1. gaseous ScEt3⁺, doublet, cation of: triethylscandium: ωB97X-D3(BJ) Hirshfeld charge of the scandium atom 0.60 e, least positive Hirshfeld charge on one ethyl ligand -0.01 e, most positive Hirshfeld charge on one ethyl ligand 0.41 e, net Hirshfeld spin population at the Sc site 0.12, lowest Hirshfeld spin population on one ethyl ligand 0.01, highest Hirshfeld spin population on one ethyl ligand 0.86
2. gaseous Sc(NEtMe)2(OH)⁺, doublet, rearranged, cation of: bis(ethylmethylamido)(hydroxo)scandium: ωB97X-D3(BJ) Hirshfeld charge of the scandium atom 0.66 e, net Hirshfeld spin population at the Sc site 0.02
3. gaseous ScCl2(NHtBu), name: (tert-butylamido)dichloroscandium: ωB97X-D3(BJ) Hirshfeld charge of the scandium atom 0.67 e, charge on each chlorine atom by Hirshfeld partitioning -0.28 e, Hirshfeld population charge on the tert-butylamido ligand -0.11 e